According to spin-polarized r²SCAN+rVV10 on geometries relaxed without spin, a ferroelectric Pca2_1 HfO2(001) film sandwiched between Ti-terminated TiN(111) electrodes under short-circuit conditions (8 cation planes thick, rock-salt TiN strained to fit the film, abrupt single-domain model, polarization counted from cubic fluorite, with 1/2 O added and 1/2 H added for each outermost cation at its top interface, polarized away from the top interface) (remark: not checked against measurements; includes any change in the interface's reconstruction) has an energy change from the stoichiometric interface relative to O2 and H2 at 0 K, uncorrected of -6.10 eV per OH added.